First-principles data

Ru₃Co₅Si₈ (R3, #146) was studied in r2SCAN+rVV10, where its density of states within about 0.4 eV of the Fermi level equals 0.287 states/eV per atom, its spin polarisation near the Fermi level equals -27.16 % and its largest spin moment on one atom equals 0.934 μB.
Within DFT-r2SCAN, tin on the aluminum site in AuAl (P6̄m2, #187) (1 of 12 replaced) is found to have a density of states within about 0.4 eV of the Fermi level of 0.265 states/eV per atom.